Simulation summary

* SrLa [P4/mmm]: PET-OMAD-S (machine-learned potential) Debye temperature ΘD from the average sound velocity 124.4 K